Computed values

At the GGA-PBEsol level, the band of the bend of OH bonded to Si (one mode per cell) at the reacting site before the step Hf-O-H* + SiCl4 → Hf-O-SiCl3* + HCl (earlier: HfCl4 binds at O-H and loses Cl as HCl, then H2O replaces the grafted group's Cl with OH, releasing HCl (three times)) on (101)-oriented alpha-cristobalite SiO2 with 4.9 Q3 Si-OH surface sites per nm² (1.6 nm² cell) (remark: not checked against measurements; rough, from few k-points) shows an infrared intensity (per cell, summed over both in-plane directions) of 41 km/mol.
According to GGA-PBEsol, the band of the antisymmetric stretch of H bonded to B and Si (mixed with the symmetric stretch of H bonded to B and Si; one mode per cell) at the reacting site after the step B2H6(g) → BH3* + BH3(g) (at the two atoms of one dimer (bare Si and bare Ge)) on H/Si(001)-(2×1) (fully covered apart from the reacting sites) (2.4 nm² cell) (remark: not checked against measurements; the product may have lower forms) has an infrared intensity (per cell, field normal to the surface) of 6.4 km/mol.